First-principles data

| Compound | Space group | System | Method | Remark | Result | lab value |
|---|---|---|---|---|---|---|
| La3Ir0.75Nb0.25O7 | Cmcm, No. 63 | substitutionally disordered alloy | r²SCAN | - | energy of formation -3.04 eV per atom | - |
| ordered CdBr0.5Cl1.5 | Pm, No. 6 | - | HSE | - | calculated layer band gap 4.83 eV | - |
| Ruddlesden–Popper Ba3O7Sn2 | - | tin antisite on the barium site, atomic position 4e: 0, 0, 0.19 | HSE | further charges may be stable | transition level above valence band (+2/0) 1.99 eV; transition level below conduction band (+2/0) 1.55 eV | - |
| AlLa2S6Sc (10-1) surface | P2_1/c, No. 14 | top layer S, then S and S, from the bulk band edges | HSE | - | ionization potential 6.29 eV | - |
| In3GaO6 | Ia-3 | N on O's site | r2SCAN with HSE06 band edges | - | transition level above valence band (+3/+2) 1.13 eV; transition level below conduction band (+3/+2) 1.61 eV; transition level above valence band (0/-1) 2.02 eV; transition level below conduction band (0/-1) 0.73 eV | - |
| Au2La (0001) surface | P6/mmm, No. 191 | top layer a half-occupied layer of Au, then La | r²SCAN | - | tensile surface stress averaged over directions 0.5 N/m | - |
| ordered Sr0.5Ca0.5O (100) surface | I4_1/amd, No. 141 | top layer SrCaO2, then SrCaO2 | r²SCAN | - | surface energy 0.66 J/m² | - |
| CuInS3Sr | P2_1/m, No. 11 | magnesium on the copper site, at the chemical potential limit most favorable to the defect | r2SCAN with HSE06 band edges | further charges may be stable | formation energy with Fermi level in mid gap 0.87 eV | - |
| Ga2MgRu2 (100) surface | P4/mbm, No. 127 | top layer a half-occupied layer of Mg, then Ga | r²SCAN | - | tensile surface stress averaged over directions 1.5 N/m | - |
| fluorite-type thorium dioxide | - | thorium diffusion via vacancies, net charge -4 | RPA+ on r2SCAN's orbitals | not checked against measurements | migration barrier (one hop, over the shortest distance, 3.96 Å) 5.77 eV | - |
| double perovskite CoO6Sr2Te (011) surface | - | top layer a half-occupied layer of Co, then O, from the bulk band edges | r2SCAN+U | - | ionization potential 4.80 eV | - |
| Chevrel-phase Mo3S4 | - | bismuth dissolved at low concentration | r²SCAN | it replaces S; with a chemical potential of -1.47 eV for the replaced atom | heat of solution from its element 0.57 eV | - |
| aluminum thiophosphate (AlPS4) | P-42c, No. 112 | fluorine on the sulfur site | r2SCAN+rVV10 with HSE06 band edges | - | unpaired electrons (charge +1) 0.00; unpaired electrons (charge 0) 1; unpaired electrons (charge -1) 0.00 | - |
| LaTi2Al20 | Fd-3m | (110) surface, ending in 1.5 Al (out of 5 Al) over half a plane of TiAl, 2 Al, 3.5 Al (out of 5 Al) and LaTiAl5 | r²SCAN | - | surface energy 1.36 J/m² | - |
| diamond (carbon) | - | defect pair of a substitutional arsenic dopant and a substitutional oxygen dopant | HSE | As_C–O_C(0) has rearranged away from the named sites; As_C–O_C(-1) is lower with its parts further apart | transition level above valence band (0/-1) 3.46 eV; transition level below conduction band (0/-1) 1.84 eV | - |
| Cd2ZnTe3 | Cc | F on Te's site, site 4a at 0.14 0.08 0.38, in the growth that favours it most | r2SCAN+rVV10 with HSE06 band edges | - | formation energy with Fermi level in mid gap 1.57 eV | - |
| CdMg2S3 | Fdd2, No. 43 | lithium on the cadmium site | DD-RSH-CAM | - | transition level above valence band (+1/-1) 1.42 eV; transition level below conduction band (+1/-1) 3.05 eV | - |
| chekhovichite (Bi2O11Te4) | - | tin on the bismuth site, atomic position 4e: 0.14, 0.12, 0.08 | r2SCAN with HSE06 band edges | - | transition level above valence band (+1/-1) 2.21 eV; transition level below conduction band (+1/-1) 1.86 eV | - |
| Rb2SrThS4 | P2/m | self-trapped hole | r2SCAN+rVV10 | - | trapping energy 0.19 eV; level above valence band 0.79 eV; distortion energy 0.60 eV | - |
| Ba5O6Sr | C2/m, No. 12 | oxygen vacancy, Wyckoff 8j, x = 0.24, y = 0.34, z = 0.74 | DD-RSH-CAM | further charges may be stable | transition level above valence band (+2/+1) 3.23 eV; transition level below conduction band (+2/+1) 1.55 eV | - |
| BaGa4Sr2 (013) surface | Immm, No. 71 | top layer Sr, then Ga | r²SCAN | - | work function 2.42 eV | - |
| Bi3InMo2O12 (010) surface | C2/c, No. 15 | top layer 4 O, then 2 Mo, Bi, 4 O (out of 6 O), 2 O (out of 6 O), 2 Bi, In and 2 O | r²SCAN | - | filled surface states above valence top 0.38 eV; tensile surface stress averaged over directions 0.0 N/m | - |
| IGZO (InGaZnO4) | P2/m, No. 10 | defect pair of nitrogen on the oxygen site and tungsten on the indium site, ordered mixed crystal | PBE0 | N_O–W_In(+7) has rearranged away from the named sites; N_O–W_In(+7) may not be converged; N_O(+4) may not be converged; W_In(+3) may not be converged | binding energy (positive if they attract) (N_O(+4) + W_In(+3) → N_O–W_In(+7)) -2.42 eV | - |
| C5H5CoN5O3 (001) surface | P-1, No. 2 | top layer H, then HO, from the bulk band edges | r2SCAN+rVV10 | - | electron affinity 3.57 eV | - |
| monoclinic hafnium oxide | P2_1/c, No. 14 | defect pair of nitrogen on the oxygen site and strontium on the hafnium site | HSE | - | binding energy (positive if they attract) (Fermi level at mid-gap) -0.82 eV; binding energy (positive if they attract) (Fermi level at the conduction band's bottom) -0.82 eV | - |
| hexagonal GePd2 (0001) surface | P-62m, No. 189 | top layer Pd3Ge2, then Pd3Ge | r²SCAN | - | work function 4.45 eV | - |
| SrMnO(BO3) | Pnma | (001) surface, ending in B over 2 O, from the bulk band edges | HSE | - | electron affinity 2.58 eV | - |
| γ-GeSe4Sr2 | - | strontium vacancy, 4b (0.25 0.19 0.45), allowed μi giving the lowest defect E_form | r2SCAN+rVV10 with HSE06 band edges | further charges may be stable | formation energy with Fermi level at valence band top (charge +2) 0.85 eV; formation energy with Fermi level at valence band top (charge 0) 1.94 eV; formation energy with Fermi level at valence band top (charge -1) 2.50 eV; formation energy with Fermi level at valence band top (charge -2) 3.49 eV | - |
| D019 MoRh3 | P63/mmc | (10-11) surface, ending in MoRh over 2 Rh | r²SCAN | - | work function 4.52 eV | - |
| Pb2SnAt6 | C2/m | - | r2SCAN+rVV10 | - | calculated layer band gap 2.00 eV; calculated layer least direct gap 2.38 eV; calculated layer band gap with spin-orbit coupling 1.14 eV | - |
| PdAuF5 | P-1 | (01-1) surface, ending in F over F and PdAuF, from the bulk band edges | HSE | - | ionization potential 8.25 eV | - |
| 2H-WTe2 | P63/mmc | - | r2SCAN+rVV10 | - | energy of formation -0.08 eV per atom | WTe2 (Pmn21): formation enthalpy -38 kJ/mol (single crystal, 298.15 K, fluorine combustion calorimetry) |